Simulation summary

Q: What does r2SCAN give for Hf interstitial at the perfect screw dislocation in Si (Fd3̄m) (Burgers vector 1/2⟨110⟩, line along ⟨110⟩, core structure: glide set, reconstructed with a double period, one defect per 15.4 Å of line)?
A: The shortest interatomic distance from Hf in the bulk crystal (charge state +1) is 2.51 angstrom, the Löwdin atomic charge on Hf in the bulk (q = +1) is 0.06 e and the m_Hirshfeld(Hf) in the bulk, q = +1 is 0.80 μ_B.